Calculations on the gas-phase reaction ZrCp2Cl2 → ZrCp2Cl + Cl with ωB97M(2)//PBE0-D3(BJ) (remark: not checked against measurements) yield a bond dissociation enthalpy at 298 K of 428.0 kJ/mol. With r2SCAN, we obtain for hydrogen interstitial defect in amorphous In-Ga-Zn oxide of metal composition In:Ga:Zn = 3:2:1 (174-atom sample no. 3) (remark: a learned potential made the glass; not checked against measurements; the RPA puts such levels lower in energy) a transition level below conduction band (+1/-1, between each charge's most stable site, counting only the hydride at -1) of -1.27 eV and a transition level below conduction band (+1/-1, between each charge's most stable site) of -1.02 eV. Calculations on an N atom (in C2H6N; bonded to 2 C, and to Ga of the surface) of reacted Ti(NMe2)4 (split into C6H18N3Ti (on O and Zn) and C2H6N (on Ga)) on clean amorphous InGaZnO4 (coverage 0.86 per nm²) with r2SCAN+rVV10 (remark: one small patch, and a learned potential made the glass; other products may be lower) yield a bond length N-C of 1.45 Å, a bond length N-Ga (to the surface) of 1.84 Å and a height above the adsorbate-free surface's top heavy atom of -0.2 Å. With r2SCAN+rVV10 on rev-vdW-DF2 geometries, we obtain for an ordered monolayer of the carboxylic acid C13H10O2 (R-COOH → RCOO* + ½ H2, R = biphenyl-4-yl) on bare W(110) (4.72 molecules per nm², 2 per cell) (remark: not checked against measurements) a reaction energy per molecule (from the uncoated surface and the gas, negative if favourable) of -2.99 eV and a work function of the uncoated surface of 5.01 eV. With r2SCAN with semicore states, we obtain for a Zn atom (bonded to 4 O at 1.91 to 2.07 Å) in amorphous In-Ga-Zn oxide (In:Ga:Zn = 3:1:2) (defect-free, quenched sample 2) (remark: such values missed their lab check; a learned potential made the glass) a quadrupole coupling C_Q of ⁶⁷Zn of -27.2 MHz. With r2SCAN + Kubo-Greenwood on PBEsol geometries, we obtain for amorphous Al3Lu (melt-quenched, atoms at rest) (remark: this method missed its lab check on glasses; a learned potential made the glass) a residual resistivity of 110 μΩ cm. Calculations on the band of the C-H stretch of CH3 bonded to N (one mode per cell) at the reacting site after the step Hf(NEtMe)4 → Hf(NEtMe)3* + NEtMe* on bare α-quartz SiO2(0001), closed by siloxane bridges (1.4 nm² cell) with r2SCAN+rVV10 (remark: not checked against measurements; the product may have lower forms) yield an infrared intensity (per cell, field normal to the surface) of 12 km/mol. Calculations on a Cl atom (in ClMoO2; bonded to Mo; accepting an H bond from O) of the adsorbed product of the step O-H* + MoO2Cl2 → O-MoO2Cl* + HCl on hydroxylated m-ZrO2(001) at a bridging OH coverage of 7.5 nm⁻² (coverage 0.93 per nm²) with HSE06 ΔSCF on r2SCAN+rVV10 geometries (remark: not checked against measurements; the product may have lower forms) yield a core-level Cl 2p3/2 binding-energy shift (relative to Cl bonded to Mo in gaseous MoO2Cl2) of -3.02 eV. Calculations on the gas-phase reaction Ti(NMe2)(OH)3 → Ti(NMe2)(OH)2 + OH with r2SCAN-D4//PBE0-D3(BJ) (remark: not checked against measurements) yield a bond dissociation enthalpy at 298 K of 456.1 kJ/mol. Calculations on AlH(CH3)2 + SiCl4 → AlH(CH3)Cl + SiCl3CH3 (gas-phase ligand exchange) with transition-state theory with Eckart tunneling on PW6B95-D3(BJ)//ωB97X-D3(BJ) (remark: not checked against measurements) yield a log10 of the rate constant in cm³ molecule⁻¹ s⁻¹ (100 °C, high-pressure limit) of -25.6, a log10 of the rate constant in cm³ molecule⁻¹ s⁻¹ (200 °C, high-pressure limit) of -23.4, a log10 of the rate constant in cm³ molecule⁻¹ s⁻¹ (300 °C, high-pressure limit) of -21.9 and a log10 of the rate constant in cm³ molecule⁻¹ s⁻¹ (400 °C, high-pressure limit) of -20.9. With r2SCAN-D4//ωB97X-D3(BJ), we obtain for the gas-phase dissociative electron attachment e⁻ + InH3(NCMe) → InH2(NCMe)⁻ (as loosely held pieces) + H (NCMe: acetonitrile) (remark: not checked against measurements) a thermochemical threshold energy at 0 K of 1.68 eV. Calculations on Fe-doped polar orthorhombic Hf0.5Zr0.5O2 (Pca2₁) with Fe on 18.8% of cation sites and charge-compensating vacancies on 4.69% of O sites (stress-free, one quasi-random Hf13Zr13Fe6O61 cell, uniform polarization reversal with oxygen crossing the cation planes, through Pbcm) with HSE06 on r2SCAN+rVV10 geometries (remark: an electronic state is unsure) yield a computed band gap (at the transition state) of 3.18 eV. With ωB97M-V//r2SCAN+rVV10, we obtain for the reaction NH3(g) → NH2* + H* (dissociative adsorption) at two neighbouring top atoms (bare Si and bare Si) on 4H-SiC (0001) surface with the remaining sites H-covered (0.98 nm² cell) (remark: not checked against measurements; its electronic state is in doubt) an adsorption energy before reaction (negative if bound) of -2.17 eV and a reaction energy (from the separated reactants to the product) of -4.17 eV. With HSE06 (relaxed in HSE06), we obtain for an interstitial O2 molecule in amorphous Ga-Zn oxide (Ga:Zn = 1:5) (at a site beside a void where it rests at charge 0 as a triplet O2 molecule, with O bonded to no metal, and O bonded to Zn at 2.46 Å) (remark: a learned potential made the glass; not checked against measurements, and a related check on crystals missed; one site in one model; includes a lasting rearrangement of the glass) a transition level below conduction band (0/-2) of 0.72 eV, a transition level below conduction band (0/-1) of 1.00 eV and a transition level below conduction band (-1/-2) of 0.44 eV. With TASK on r2SCAN+rVV10 geometries, we obtain for a shorted capacitor of polar (Pca21) Hf0.5Zr0.5O2 (001) between Ti-ended TiC(111) electrodes (8 cation planes thick, ordered alloy, rock-salt TiC strained to fit the film, abrupt single-domain model, polarization counted from cubic fluorite) (remark: the same calculation in HSE06 missed its lab check; the film became distorted at an interface) an electron barrier (interface that the polarization points away from) of 0.92 eV, an electron barrier (interface that the polarization points toward) of 0.53 eV, a hole barrier (interface that the polarization points away from) of 4.39 eV and a hole barrier (interface that the polarization points toward) of 4.78 eV. Calculations on tetragonal intermetallic PtTl2 (space group I4/mcm) (r2SCAN structure) with r2SCAN yield a product ρλ of resistivity and mean free path (constant mean free path, along a) of 14.5 ×10⁻¹⁶ Ω m², a product ρλ of resistivity and mean free path (constant mean free path, along c) of 21.4 ×10⁻¹⁶ Ω m² and a product ρλ of resistivity and mean free path (constant mean free path, from the conductivity's mean over directions) of 16.3 ×10⁻¹⁶ Ω m². With PBEsol, we obtain for randomly placed interstitial C atoms in NiAl (space group Pm-3m) (6.1 per 100 lattice sites, begun on the site that a learned potential chose) (remark: the interstitials may not be on their most stable site; many interstitials left their starting site) a density of 5.87 g/cm³ and a volume change from the perfect crystal with as many sites (uncertain by 0.5 points or more) of 5.4 %. Calculations on the reaction Si-N + NH3 → Si-NH2 + H-N of one molecule with one Si-N bond in Si4O5N2 (amorphous) (at one 1.71 Å bond picked as typical, with the attacked Si bonded to 4 N, and the leaving N to 3 Si at angles of 113° and 129° to the bond) with transition-state theory on r2SCAN+rVV10 (remark: not checked against measurements; a learned potential made the glass; other bonds change too; may be several orders of magnitude too high; rough, as the saddle's unstable mode wasn't resolved; the attacked bond doesn't fully break; no tunnelling or back reaction) yield a log10 of the rate per bond in s⁻¹ (in equilibrium with the gas at 1 bar, 25 °C) of -33.6. With binary-encounter-Bethe (BEB) theory on Hartree-Fock orbitals with an ωB97M-V threshold, we obtain for gaseous iPrNH2 (name: isopropylamine) (remark: not checked against measurements) an electron-impact ionization rate coefficient (Maxwellian electrons, kT = 2 eV) of 2.1e-16 m³/s, an electron-impact ionization rate coefficient (Maxwellian electrons, kT = 3 eV) of 1.7e-15 m³/s, an electron-impact ionization rate coefficient (Maxwellian electrons, kT = 5 eV) of 1.2e-14 m³/s and an electron-impact ionization rate coefficient (Maxwellian electrons, kT = 10 eV) of 6.8e-14 m³/s. With ωB97M-V/SMD//B3LYP-D4 with no outer waters, we obtain for [Cu(CH2N5)(OH)]⁻(aq) (linear, singlet, ligand bound by 1 ring N; ligand, in any protonation state: 5-aminotetrazolate) a Wiberg bond order from Cu to the ligand's ring N of 0.30 and a Wiberg bond order from Cu to hydroxide of 0.29. Calculations on a surface O atom (bonded to 2 H and Hf; donating an H bond to O; 0.1 Å below the adsorbate-free surface's top heavy atom) beside reacted HCl (split into Cl (on Hf) and H (on O)) on a-HfO2 with OH coverage of 6.7 nm⁻² (coverage 0.84 per nm²) with r2SCAN on r2SCAN+rVV10 geometries (remark: one small patch, and a learned potential made the glass; other products may be lower) yield a Bader charge of O (ground state) of -1.34 e and a Bader charge of O (with the core hole, counting its charge) of -0.97 e. Calculations on the aqueous oxidation of the Si-H bond of Si(SiH3)2(OH)-H (a cluster model of silicon) by HO2⁻ (3 further explicit waters, etchant at 1 mol/L, multistep oxidation) with DLPNO-CCSD(T)/CBS//B3LYP-D4 plus ωB97M-V/SMD solvation (remark: this method missed its lab check) yield a Gibbs energy of the reactant complex relative to the separated reactants (25 °C) of -14.4 kJ/mol, a Gibbs energy of the first transition state relative to the separated reactants (Si-O forms, 25 °C) of 18.7 kJ/mol, a Gibbs energy of the intermediate relative to the separated reactants (adduct, 25 °C) of 5.0 kJ/mol, a Gibbs energy of the second transition state relative to the separated reactants (H-O forms, Si-H breaks, O-O breaks and H transfer, 25 °C) of 37.8 kJ/mol and a Gibbs energy of the product complex relative to the separated reactants (25 °C) of -457.6 kJ/mol. With rev-vdW-DF2//r2SCAN+rVV10, we obtain for the removal of one surface atom as GeF2(g) on Ge(100)-p(2×2) + 12.5 F/nm², adsorbed on the bare buckled-dimer surface (1.28 nm² cell) (remark: not checked against measurements; a rebuilt layer, which a real surface needn't reach; an upper bound) a removal energy (at the easiest site found, with any ligands taken from the surface) of 0.90 eV. With r2SCAN+rVV10//rev-vdW-DF2, we obtain for RuCl2(CO)2* dissociation into RuCl2(CO)* and CO* on I-precovered Ru(0001) (4.9 I/nm²) (1.02 nm² cell) (remark: this method puts whole depositions too far uphill) a reaction energy (each species adsorbed separately) of -1.27 eV.